Calculations on a C atom (in C8H13Pt; bonded to 3 H and C) of the adsorbed product of the step Pt(MeCp)Me3 → Pt(MeCp)Me2* + Me* on clean Ir(111) surface (areal coverage of 0.98 per square nanometer) with r2SCAN ΔSCF on r2SCAN+rVV10 geometries (remark: its lab check passed, but had no case like this; the product may have lower forms) yield a BE(C 1s) relative to the Fermi edge with single-line experimental calibration of 284.39 eV. Calculations on a C atom (in a molecule with no bond to the surface; bonded to 3 H and N; one of 4 alike) of intact adsorbed SiMe2(NMe2)2 on (101) face of alpha-cristobalite SiO2 carrying 4.9 hydroxyls per square nanometre as single silanols (areal coverage of 0.61 per square nanometer) with r2SCAN ΔSCF on r2SCAN+rVV10 geometries (remark: its lab check passed, but had no case like this) yield a C 1s BE (vs. E_vac of the adsorbate-free surface, one-point calibration to experiment) of 291.12 eV.